Tl2GaCrCl6 (P-1) | r2SCAN+U+rVV10 | calculated band gap E_g 1.24 eV
C₁₃H₄O₂S₅ (P-1) | r2SCAN+rVV10 | hole eff. mass (5° from a) 2.7 mₑ | hole eff. mass (10° from [011]) 20 mₑ | hole effective mass at 20° from the normal to the ac plane 40 mₑ
SrSn₄Se₆ (strontium tin selenide) (P1) | r2SCAN+rVV10 | energy separation between the two highest valence bands 0.25 eV
TlHCl₂ (I4/mcm) | r2SCAN+rVV10 | energy separation between the two highest valence bands 0.48 eV